Calculated properties

[MS-B86bl] Ti2PdSi2 (P4/mbm): E_f = -0.80 eV per atom
[HSE] NiPt3Al8 (Pm-3m): E_f = -0.88 eV per atom
[RPA@r2SCAN] Sc3RhNi2 (P4/mmm): E_f = -0.66 eV per atom
[optB88-vdW] Mg5SSe4 (R3m): E_f = -1.42 eV per atom
[HSE] CuSc2AsS2 (I-4m2): E_f = -1.27 eV per atom
[r²SCAN] SnPb5Si2 (I-4): E_f = 0.29 eV per atom
[r²SCAN] NbRuNiAl (F-43m): E_f = -0.48 eV per atom
[HSE] Ge3Sn5 (R3m): E_f = 0.09 eV per atom